Computed values

amorphous HfO2 with 6.7 OH per nm², after adsorbing 1.7 HCl per nm², 1.20 nm² cell; RPBE//r2SCAN+rVV10 (remark: one patch of a glass that a learned potential made); change in vacuum level on surface modification, aligned to the potential in the slab interior 0.51 eV
Si(110), with one H on each top Si atom, after adsorbing 4.8 HCl per nm², 1.25 nm² cell; RPBE//r2SCAN+rVV10 (remark: a rebuilt layer, which a real surface needn't reach; r2SCAN+rVV10 missed its lab check on level shifts); change in vacuum level on surface modification, aligned to the potential in the slab interior 0.78 eV
initially bare α-Al2O3(0001), after adsorbing 2.9 HF per nm², 1.37 nm² cell; HSE06//r2SCAN+rVV10; change in vacuum level on surface modification, aligned to the potential in the slab interior 2.29 eV
HF-adsorbed rutile TiO2(110) (surface density 2.6 HF nm⁻², no preadsorbed species), 1.15 nm² surface cell; RPBE//r2SCAN+rVV10 (remark: a rebuilt layer, which a real surface needn't reach; sensitive to the slab's thickness); change in vacuum level on surface modification, aligned to the potential in the slab interior 0.11 eV